Calculated properties

| Formula | Case | Theory | Remark | Result |
|---|---|---|---|---|
| alpha-phase Al$_{2}$O$_{3}$ with a clean exposed (0001) plane | ordered monolayer of the thiol C2H6S (R-SH → RS* + H*, R = ethyl, H* on a surface anion) | optB88-vdW on rev-vdW-DF2 geometries | not checked against measurements; a small difference, which magnifies errors | incremental reaction energy per added molecule (2.56 → 3.41 nm⁻², negative if exothermic) -1.7 eV; incremental reaction energy per added molecule (3.41 → 5.11 nm⁻², negative if exothermic) -1.6 eV |
| TiN (100), bare | inhibitor layer of acetic acid (bound by AcOH → C2H3O2* + ½ H2), 1.78 nm² cell | optB88-vdW//r2SCAN+rVV10 | r2SCAN+rVV10 missed its lab check on layers' densities and losses | ΔE per molecule added, θ = 3.9 → 4.5 nm⁻² -2.48 eV; ΔE per molecule added, θ = 4.5 → 5 nm⁻² -2.50 eV; ΔE per molecule added, θ = 5 → 5.6 nm⁻² -2.49 eV; ΔE per molecule added, θ = 5.6 → 6.2 nm⁻² 0.41 eV |
| Cu(111) (clean surface) | inhibitor layer of trichloro(propyl)silane (bound by Si(nPr)Cl3 → SiC3H7Cl2* + Cl*), 1.48 nm² cell | optB88-vdW//r2SCAN+rVV10 | r2SCAN+rVV10 missed its lab check on layers' densities and losses | ΔE per molecule added, θ = 0 → 0.7 nm⁻² -1.06 eV; ΔE per molecule added, θ = 0.7 → 1.3 nm⁻² -1.26 eV; ΔE per molecule added, θ = 1.3 → 2 nm⁻² -1.27 eV; ΔE per molecule added, θ = 2 → 2.7 nm⁻² -0.12 eV |
| ($\bar{1}$11) face of bare monoclinic HfO$_{2}$ | ordered monolayer of the amine C12H27N (R-NH2 → RNH2*, R = dodecyl) | r2SCAN+rVV10 on rev-vdW-DF2 geometries | not checked against measurements; a small difference, which magnifies errors | incremental reaction energy per added molecule (2.29 → 4.58 nm⁻², negative if exothermic) -1.7 eV |
| bare W(110) | ordered monolayer of the carboxylic acid C13H10O2 (R-COOH → RCOO* + ½ H2, R = biphenyl-4-yl) | r2SCAN+rVV10 on rev-vdW-DF2 geometries | not checked against measurements; a small difference, which magnifies errors | incremental reaction energy per added molecule (4.04 → 4.72 nm⁻², negative if exothermic) -3.3 eV |
| Ru(0001) (clean surface) | inhibitor layer of butylphosphonic acid (bound by BuPO3H2 → PC4H10O3* + ½ H2), 1.57 nm² cell | rev-vdW-DF2//r2SCAN+rVV10 | r2SCAN+rVV10 missed its lab check on layers' densities and losses | ΔE per molecule added, θ = 0 → 0.6 nm⁻² -1.89 eV; ΔE per molecule added, θ = 0.6 → 1.3 nm⁻² -2.52 eV; ΔE per molecule added, θ = 1.3 → 1.9 nm⁻² -2.36 eV; ΔE per molecule added, θ = 1.9 → 2.5 nm⁻² -1.95 eV; ΔE per molecule added, θ = 2.5 → 3.2 nm⁻² -2.23 eV; ΔE per molecule added, θ = 3.2 → 3.8 nm⁻² -2.28 eV |